First-principles data

HSE06 gives Na4Mg2Zn2SbAs3 (Fmm2, orthorhombic) a mean separation ⟨d⟩ between antimony and its 8 closest neighbors of 2.893 Å.